Simulation summary

Formula & System & Method & Remark & Result \\
\hline
Ga-substituted wurtzite Al₀.₇₅Sc₀.₂₅N (50% cation-site substitution) & stress-free, one quasi-random Ga24Sc12Al12N48 cell, uniform polarization reversal through the layered hexagonal structure & DFT-LDA & the same calculation in r2SCAN+rVV10 missed its lab check; real films switch at far lower fields & intrinsic coercive field from the path's steepest slope (forward) 22.4 MV/cm; intrinsic coercive field from the path's steepest slope (backward) 22.0 MV/cm \\
HfF4(100) with one added HfF4 unit & reaction Hf* + 4 F* + 4 Hhfac(g) → Hf(hfac)4(g) + 4 HF(g) at the added Hf atom (originally bonded to 6 F), 1.52 nm² cell & RPBE//r2SCAN+rVV10 & r2SCAN+rVV10 missed its lab check on which materials etch & overall reaction energy per atom removed 1.18 eV \\
BH₂OC(CH₃)(CHC(CH₃)(O)) adsorbed on the Rh(111) surface & - & RPBE//rev-vdW-DF2 & the same calculation in rev-vdW-DF2 missed its lab check; some starts fell apart, so it may be short-lived & adsorption energy (negative if bound) 0.30 eV; formation energy (against BH3(g), H2O(g), CH4(g) and H2(g)) 4.94 eV \\
gaseous InH2F & - & ωB97M-V//r2SCAN+rVV10 & only r2SCAN+rVV10 has a lab check's verdict & dimerisation energy (per dimer, negative if bound) -2.06 eV \\
the gas-phase dissociative ionization e⁻ + SiBr(OMe)3 → Si(OMe)3⁺ + Br + 2 e⁻ & - & B2GP-PLYP-D3(BJ)//ωB97X-D3(BJ) & not checked against measurements & thermochemical threshold energy at 0 K 10.36 eV \\
bromine adatom layer on the aluminum-terminated Al₃Ti(110) surface & 1.4 nm² cell & rev-vdW-DF2 & - & work function (0.7 per nm²) 4.45 eV; mean Bader charge per adsorbate (0.7 per nm²) -0.81 e; work function (2.9 per nm²) 4.71 eV; mean Bader charge per adsorbate (2.9 per nm²) -0.79 e; work function (4.3 per nm²) 4.84 eV; mean Bader charge per adsorbate (4.3 per nm²) -0.79 e \\
amorphous InGaZnO4 & In atom (with a share of the trapped electrons; neighbours O at 2.16, 2.17, 2.19 and 2.23 Å; nearest metal In at 2.81 Å; 1.52 Å from the defect) at an O vacancy (charge 0; the missing O was bonded to 3 In and 1 Zn; nearest metals In at 1.5 Å, In at 2.0 Å, In at 2.4 Å, Zn at 2.5 Å and Zn at 3.1 Å) & LAK ΔSCF on r2SCAN geometries & not checked against measurements; a learned potential made the glass & core-level In 3d binding-energy shift (relative to its element's mean in the defect-free film) -0.11 eV \\
F⁻ attack on Ge(OH)₃-H in water with cleavage of the Ge–H bond & 3 further explicit waters, etchant at 1 mol/L, associative path & r2SCAN-D4/SMD//B3LYP-D4 & this method missed its lab check; ωB97M-V's barriers for Ge and SiGe are far above those from measured etch rates & Gibbs energy barrier at 25 °C (largest rise from the reactants or any minimum reached first) 124.0 kJ/mol; log10 of the Eyring rate per bond in s⁻¹ (25 °C, 1 mol/L of etchant) -8.9 \\